- orthorhombic SnTe (Pnma, No. 62), -3% (100) biaxial strain: r2SCAN+rVV10 computed E_gap 0.00 eV; vs lab value: unstrained SnTe (phase not stated): band gap = 0.3 eV (4.2 K, direct, band order inverted at L)
- tetragonal Sr₃Sc₂O₅Te (P4/mmm, No. 123): DFT (r2SCAN) computed E_gap 2.77 eV
- orthorhombic HgO: GW (G₀W₀@r2SCAN) computed E_gap 2.67 eV; vs lab value: band gap = 2.2 eV
- tetragonal Ta₁₀CoRh (I4/mmm, No. 139): r2SCAN+rVV10 computed E_gap 0.00 eV
- tetragonal ordered Cs₀.₅K₀.₅NaTe (P4mm, No. 99), -1.2% (110) biaxial strain: hybrid DFT (HSE06) computed E_gap 2.70 eV
- chalcopyrite ZnSiN₂: M06-SX computed E_gap 4.92 eV
- tetragonal LuTiGe (P4/nmm, No. 129): HISS computed E_gap 0.00 eV
- tetragonal GdVO₄ (P4/nbm, No. 125), -2% uniaxial strain parallel to [110]: optB86b-vdW+U+SOC computed E_gap 2.36 eV
- orthorhombic WMoRu₃Rh₃ (Amm2, No. 38): HISS computed E_gap 0.00 eV
- rhombohedral ordered Sn₀.₈Ge₀.₂Se (R3̄m, No. 166): DFT-LDA computed E_gap 0.00 eV
- Sn2Si3Ge3 (Pm), -1% uniaxial strain along [001]: ωB97X (remark: doubtful) computed E_gap 4.92 eV
- hexagonal Ti₂S (P6₃/mmc, No. 194): HSEsol computed E_gap 0.00 eV; vs lab value: Ti2S (Pnnm): band gap = 0 eV (metallic, no gap)
- cubic Nb₆PdPt (Pm3̄, No. 200): DFT (r2SCAN) computed E_gap 0.00 eV
- ScTiNO2 (I212121): HISS computed E_gap 3.11 eV
- tetragonal Ba₂HgTe₂F₂ (P4̄m2, No. 115): HLE17 computed E_gap 1.61 eV
- monoclinic SiO₂ (P2₁/c, No. 14), +0.75% (100) biaxial strain: DFT (r2SCAN) computed E_gap 6.31 eV; vs lab value: unstrained SiO2 (hexagonal, P3121): band gap = 8.9 eV (direct)
- rhombohedral ordered In₀.₅Al₀.₅P₀.₇₅As₀.₂₅ (R3m, No. 160), -1% uniaxial strain parallel to [0001]: hybrid DFT (HSE06) computed E_gap 1.67 eV
- tetragonal CsZnTlF₄ (I4mm, No. 107): hybrid DFT (HSE06) computed E_gap 5.45 eV
- orthorhombic Ti₃Si (Pmmn, No. 59): hybrid DFT (HSE06) computed E_gap 0.00 eV
- Rb2Pt3Te4 (Fmmm): DD-r2SCANH computed E_gap 1.61 eV
- Cd2HgZnTe4 (Amm2): r2SCAN+rVV10 computed E_gap 0.66 eV
- rhombohedral CsCu₂BiCl₆ (R3̄, No. 148), -3% uniaxial strain parallel to [0001]: hybrid DFT (HSE06) computed E_gap 3.44 eV
- InS (Pnnm), -1.2% biaxial strain in the (100) plane: r2SCANh (remark: doubtful: the result may owe much to the strain of another method's geometry) computed E_gap 2.50 eV; vs lab value: unstrained InS (orthorhombic, Pnnm): band gap = 2.07 eV (4.2 K)
- hexagonal YPd₂Al₃ (P6/mmm, No. 191), (101̄0)-plane biaxial strain: +3%, cell clamped out of plane: DFT (PBEsol) computed E_gap 0.00 eV